Simulation summary

* AlN(0001), with three F for every four top Al atoms, surface Al atom (bonded to 3 N and F; 1.8 Å below the adsorbate-free surface's top heavy atom) beside intact adsorbed ZrCl4, coverage 1.00 per nm²: PBEsol ΔSCF on r²SCAN+rVV10 geometries (remark: its lab check passed, but had no case like this; the slab has an unscreened polarization field; the slab's own field lowers the top's lines by roughly 0.55 eV against the substrate's; its calibration, in a metal, may not carry over; a bond of the surface opens) core-level Al 2p3/2 binding energy (from the vacuum level of the adsorbate-free surface, calibrated to one measured line) 80.66 eV